Computed values

* ordered In0.8Al0.2N in #44, +2.4% uniaxial strain along [010], other dimensions held: B1WC calculated smallest direct gap 0.851 eV
* BeAu2GeO4 in #82: DFT (r2SCAN) density 9.330 g/cm³, mean distance to the nearest neighbour 1.851 Å, lattice constant a 4.944 Å, lattice constant c 7.856 Å, mean distance from Au to its 4 nearest neighbours 2.428 Å
* TaNiSi in F-43m: HISS calculated band gap 0.00 eV
* ZrHfSe2Te2 in #10: r2SCAN+D3(BJ) density of states within about 0.2 eV of the Fermi level 0.087 states/eV per atom
* LiSr2NTe in #123: TPSS formation energy -1.06 eV per atom
* intermetallic Mg3ScAg4 in #123: r2SCAN+D3(BJ)-ATM density of states within about 0.2 eV of the Fermi level 0.433 states/eV per atom
* SrGeBr6 in Fm-3m: DFT (r2SCAN) volume 41.8 Å³ per atom
* intermetallic WRh7 in #225: OFR2 formation energy -0.11 eV per atom